{"formula": "CdAlAsSe", "sg": "R3m, #160", "xc": "r²SCAN, for one domain at 0 K", "size of the longitudinal piezoelectric coefficient d along c [pC/N]": 2.0}
{"formula": "Sr6BiO8", "sg": "Fm-3m, #225", "xc": "r²SCAN, from the optical spectrum", "plasma energy of the free electrons [eV]": 1.23}
{"formula": "V5GaC2", "sg": "Immm", "case": "(010) surface", "xc": "r²SCAN+rVV10", "work function [eV]": 3.74}
{"formula": "Mn2Ge", "sg": "P6_3/mmc, #194", "case": "(10-12) slab", "xc": "DFT (r2SCAN)", "surface energy [J/m2]": 1.17}
{"formula": "Mn3Co3Ga2", "sg": "R3m, #160", "case": "(11-20) slab", "xc": "DFT (r2SCAN)", "work function [eV]": 4.63}
{"formula": "zinc-blende ZnS", "xc": "Boltzmann equation in the hybrid HSE06", "share of the lattice thermal conductivity that is tunnelling between modes at 300 K by the Boltzmann equation in HSE06 [%]": 1.01, "ratio of the best direction's lattice thermal conductivity to the worst's at 300 K by the Boltzmann equation in HSE06": 1.00, "lattice thermal conductivity in its worst direction at 300 K by the Boltzmann equation in HSE06 [W/(m K)]": 35.46, "mean width of the phonons, as a share of their frequency, at 300 K by the Boltzmann equation in HSE06 [%]": 1.93, "mean lattice thermal conductivity in HSE06 at 300 K [W/(m K)]": 35.5, "lab value": "thermal conductivity = 26.6 W/(m K) (sphalerite, single crystal, 273 K)"}
{"formula": "Li2Ca3N6", "sg": "P6_3/mcm, #193", "xc": "DFT (r2SCAN)", "density [g/cm³]": 2.67, "energy above competing phases [meV/atom]": 74, "cohesive energy [eV/atom]": 4.03, "states at Fermi level [per eV per atom]": 0.24}
{"formula": "Ba3Pt4As4", "sg": "Immm, #71", "xc": "DFT (r2SCAN)", "bulk modulus [GPa]": 82}
{"formula": "Sr2CaWO6", "sg": "I4/m, #87", "xc": "DFT (r2SCAN)", "formation energy [eV/atom]": -3.05}
{"formula": "Bi2MnScO6", "sg": "P-1, #2", "xc": "DFT (r2SCAN)", "shear modulus [GPa]": 67, "Young's modulus [GPa]": 177}
{"formula": "AgCdAlTe3", "sg": "Cm, #8", "xc": "HSEsol", "formation energy [eV/atom]": -0.47}
{"formula": "antiperovskite Fe3RhN", "sg": "Pm-3m, #221", "xc": "DFT (r2SCAN)", "formation energy [eV/atom]": -0.14}
{"formula": "Cu2SiSe3", "sg": "Cc", "case": "temperature: 300", "xc": "Boltzmann equation in PET-MAD, on a structure that the potential relaxed and DFT didn't", "share of the heat-carrying phonons' scattering that is by four-phonon collisions at 300 K by the Boltzmann equation in a learned potential [%]": 14.3, "free path beyond which half of the heat is carried at 300 K by the Boltzmann equation in a learned potential [nm]": 103.7, "lattice thermal conductivity along a at 300 K by the Boltzmann equation in a learned potential [W/(m K)]": 3.22, "lattice thermal conductivity along b at 300 K by the Boltzmann equation in a learned potential [W/(m K)]": 2.61, "lattice thermal conductivity along c at 300 K by the Boltzmann equation in a learned potential [W/(m K)]": 3.58}
{"formula": "Ce6PaO12", "sg": "R-3, #148", "xc": "hybrid DFT (HSE06)", "theoretical band gap [eV]": 0.00}
{"formula": "ZrTaNi6", "sg": "P-6m2, #187", "xc": "DFT (r2SCAN)", "volume [Å³/atom]": 12.4}
{"formula": "Y2Ga", "sg": "Pnma, #62", "case": "(012) slab", "xc": "r²SCAN+rVV10", "surface energy [J/m2]": 1.30}